compound & symmetry & method & result \\
\hline
Cu$_{5}$Zn & C2/m & r²SCAN & mean atoms-in-molecules (AIM) basin volume for Cu 11.8 Å^3; mean atoms-in-molecules (AIM) basin volume for Zn 11.8 Å^3 \\
RbGa$_{3}$Br$_{8}$ & C2/m & r²SCAN+rVV10 & mean atoms-in-molecules (AIM) basin volume for Rb 30.0 Å^3; mean atoms-in-molecules (AIM) basin volume for Ga 17.1 Å^3; mean atoms-in-molecules (AIM) basin volume for Br 39.5 Å^3 \\
ZrTiPd & Amm2 & r²SCAN & mean atoms-in-molecules (AIM) basin volume for Zr 17.3 Å^3; mean atoms-in-molecules (AIM) basin volume for Ti 14.6 Å^3; mean atoms-in-molecules (AIM) basin volume for Pd 22.4 Å^3 \\
In3ThI7 & Cm & r²SCAN+rVV10 & mean atoms-in-molecules (AIM) basin volume for In 32.8 Å^3; mean atoms-in-molecules (AIM) basin volume for Th 23.3 Å^3; mean atoms-in-molecules (AIM) basin volume for I 48.6 Å^3 \\
Cs$_{2}$Rb$_{3}$PuO$_{6}$ & C2/m & r²SCAN+U & mean atoms-in-molecules (AIM) basin volume for Cs 33.8 Å^3; mean atoms-in-molecules (AIM) basin volume for Rb 27.5 Å^3; mean atoms-in-molecules (AIM) basin volume for Pu 13.3 Å^3; mean atoms-in-molecules (AIM) basin volume for O 16.8 Å^3 \\
Y$_{8}$Ge$_{3}$Se$_{3}$S & R$\bar{3}$m & r²SCAN+rVV10 & mean atoms-in-molecules (AIM) basin volume for Y 18.7 Å^3; mean atoms-in-molecules (AIM) basin volume for Ge 34.8 Å^3; mean atoms-in-molecules (AIM) basin volume for Se 32.7 Å^3; mean atoms-in-molecules (AIM) basin volume for S 28.6 Å^3 \\
FeIr$_{8}$ & I4/mmm & r²SCAN & mean atoms-in-molecules (AIM) basin volume for Fe 9.2 Å^3; mean atoms-in-molecules (AIM) basin volume for Ir 14.6 Å^3 \\
AlCrW2O8 & P2/c & r²SCAN+U & mean atoms-in-molecules (AIM) basin volume for Al 3.3 Å^3; mean atoms-in-molecules (AIM) basin volume for Cr 7.7 Å^3; mean atoms-in-molecules (AIM) basin volume for W 9.6 Å^3; mean atoms-in-molecules (AIM) basin volume for O 11.7 Å^3 \\
Ta$_{2}$MoZn & P4/mmm & r²SCAN & mean atoms-in-molecules (AIM) basin volume for Ta 16.1 Å^3; mean atoms-in-molecules (AIM) basin volume for Mo 17.6 Å^3; mean atoms-in-molecules (AIM) basin volume for Zn 15.5 Å^3 \\
Hf$_{4}$CoGe & I422 & r²SCAN & mean atoms-in-molecules (AIM) basin volume for Hf 18.0 Å^3; mean atoms-in-molecules (AIM) basin volume for Co 18.5 Å^3; mean atoms-in-molecules (AIM) basin volume for Ge 21.4 Å^3 \\
C$_{16}$H$_{13}$NO$_{5}$ & P$\bar{1}$ & r²SCAN+rVV10 & mean atoms-in-molecules (AIM) basin volume for C 9.6 Å^3; mean atoms-in-molecules (AIM) basin volume for H 6.0 Å^3; mean atoms-in-molecules (AIM) basin volume for O 15.9 Å^3; mean atoms-in-molecules (AIM) basin volume for N 6.6 Å^3 \\
PaOCl$_{2}$ & Pbam & r²SCAN & mean atoms-in-molecules (AIM) basin volume for Pa 18.1 Å^3; mean atoms-in-molecules (AIM) basin volume for O 12.6 Å^3; mean atoms-in-molecules (AIM) basin volume for Cl 30.7 Å^3 \\
Y$_{6}$PdAl & I4/mmm & r²SCAN & mean atoms-in-molecules (AIM) basin volume for Y 26.5 Å^3; mean atoms-in-molecules (AIM) basin volume for Pd 32.5 Å^3; mean atoms-in-molecules (AIM) basin volume for Al 32.9 Å^3 \\
LaMnSb$_{2}$ & P4/nmm & r²SCAN+rVV10 & mean atoms-in-molecules (AIM) basin volume for La 23.2 Å^3; mean atoms-in-molecules (AIM) basin volume for Mn 16.4 Å^3; mean atoms-in-molecules (AIM) basin volume for Sb 32.9 Å^3 \\
Pt$_{4}$B & I4$_{1}$/amd & r²SCAN & mean atoms-in-molecules (AIM) basin volume for Pt 16.6 Å^3; mean atoms-in-molecules (AIM) basin volume for B 4.8 Å^3 \\
LiBr$_{7}$ & P$\bar{1}$ & r²SCAN+rVV10 & mean atoms-in-molecules (AIM) basin volume for Li 4.2 Å^3; mean atoms-in-molecules (AIM) basin volume for Br 33.9 Å^3 \\
Zr$_{3}$ZnC & Cmmm & r²SCAN & mean atoms-in-molecules (AIM) basin volume for Zr 16.8 Å^3; mean atoms-in-molecules (AIM) basin volume for Zn 25.6 Å^3; mean atoms-in-molecules (AIM) basin volume for C 15.0 Å^3 \\
RbDyS$_{2}$ & R$\bar{3}$m & r²SCAN+rVV10 & mean atoms-in-molecules (AIM) basin volume for Rb 27.0 Å^3; mean atoms-in-molecules (AIM) basin volume for Dy 15.8 Å^3; mean atoms-in-molecules (AIM) basin volume for S 32.3 Å^3 \\
Mg$_{30}$CdZnO$_{32}$ & P4/mmm & r²SCAN & mean atoms-in-molecules (AIM) basin volume for Mg 4.5 Å^3; mean atoms-in-molecules (AIM) basin volume for Cd 12.3 Å^3; mean atoms-in-molecules (AIM) basin volume for Zn 8.4 Å^3; mean atoms-in-molecules (AIM) basin volume for O 14.0 Å^3 \\
Ca$_{2}$AgZn & Amm2 & r²SCAN & mean atoms-in-molecules (AIM) basin volume for Ca 16.7 Å^3; mean atoms-in-molecules (AIM) basin volume for Ag 38.2 Å^3; mean atoms-in-molecules (AIM) basin volume for Zn 34.6 Å^3 \\
Li$_{3}$Mg$_{2}$SbS$_{6}$ & C2/m & r²SCAN & mean atoms-in-molecules (AIM) basin volume for Li 3.8 Å^3; mean atoms-in-molecules (AIM) basin volume for Mg 5.7 Å^3; mean atoms-in-molecules (AIM) basin volume for Sb 14.3 Å^3; mean atoms-in-molecules (AIM) basin volume for S 29.8 Å^3 \\
Hf$_{4}$Zn$_{3}$Al & Pmm2 & r²SCAN & mean atoms-in-molecules (AIM) basin volume for Hf 17.5 Å^3; mean atoms-in-molecules (AIM) basin volume for Zn 19.6 Å^3; mean atoms-in-molecules (AIM) basin volume for Al 17.5 Å^3 \\
CuFeIO$_{6}$ & Pc & r²SCAN & mean atoms-in-molecules (AIM) basin volume for Cu 8.6 Å^3; mean atoms-in-molecules (AIM) basin volume for Fe 7.7 Å^3; mean atoms-in-molecules (AIM) basin volume for I 8.7 Å^3; mean atoms-in-molecules (AIM) basin volume for O 12.0 Å^3 \\
La$_{6}$OsPt$_{2}$Cl$_{3}$ & C2/m & r²SCAN+rVV10 & mean atoms-in-molecules (AIM) basin volume for La 24.3 Å^3; mean atoms-in-molecules (AIM) basin volume for Os 32.7 Å^3; mean atoms-in-molecules (AIM) basin volume for Pt 34.5 Å^3; mean atoms-in-molecules (AIM) basin volume for Cl 31.0 Å^3 \\
Sr$_{3}$IrC$_{4}$ & C2/m & r²SCAN & mean atoms-in-molecules (AIM) basin volume for Sr 18.9 Å^3; mean atoms-in-molecules (AIM) basin volume for Ir 26.9 Å^3; mean atoms-in-molecules (AIM) basin volume for C 16.9 Å^3 \\
Sr$_{2}$LaWO$_{6}$ & P$\bar{1}$ & r²SCAN+U & mean atoms-in-molecules (AIM) basin volume for Sr 16.9 Å^3; mean atoms-in-molecules (AIM) basin volume for La 18.2 Å^3; mean atoms-in-molecules (AIM) basin volume for W 9.8 Å^3; mean atoms-in-molecules (AIM) basin volume for O 14.7 Å^3 \\
V$_{3}$C$_{2}$As & P6$_{3}$/mmc & r²SCAN & mean atoms-in-molecules (AIM) basin volume for V 8.2 Å^3; mean atoms-in-molecules (AIM) basin volume for C 10.9 Å^3; mean atoms-in-molecules (AIM) basin volume for As 18.3 Å^3 \\
Zr$_{4}$SiAs & P4/mcc & r²SCAN & mean atoms-in-molecules (AIM) basin volume for Zr 18.5 Å^3; mean atoms-in-molecules (AIM) basin volume for Si 21.7 Å^3; mean atoms-in-molecules (AIM) basin volume for As 21.9 Å^3 \\
La$_{2}$Ni$_{2}$SbP & P$\bar{6}$m2 & r²SCAN & mean atoms-in-molecules (AIM) basin volume for La 21.9 Å^3; mean atoms-in-molecules (AIM) basin volume for Ni 17.2 Å^3; mean atoms-in-molecules (AIM) basin volume for Sb 28.2 Å^3; mean atoms-in-molecules (AIM) basin volume for P 23.4 Å^3 \\
FePd$_{3}$Pt$_{2}$ & P2$_{1}$/m & r²SCAN & mean atoms-in-molecules (AIM) basin volume for Fe 10.2 Å^3; mean atoms-in-molecules (AIM) basin volume for Pd 14.8 Å^3; mean atoms-in-molecules (AIM) basin volume for Pt 16.8 Å^3 \\
V$_{4}$WMn & P2/m & r²SCAN & mean atoms-in-molecules (AIM) basin volume for V 11.7 Å^3; mean atoms-in-molecules (AIM) basin volume for W 19.4 Å^3; mean atoms-in-molecules (AIM) basin volume for Mn 15.3 Å^3 \\
LaYPt$_{2}$Ga$_{2}$ & P$\bar{3}$m1 & r²SCAN & mean atoms-in-molecules (AIM) basin volume for La 22.0 Å^3; mean atoms-in-molecules (AIM) basin volume for Y 14.3 Å^3; mean atoms-in-molecules (AIM) basin volume for Pt 27.9 Å^3; mean atoms-in-molecules (AIM) basin volume for Ga 17.6 Å^3 \\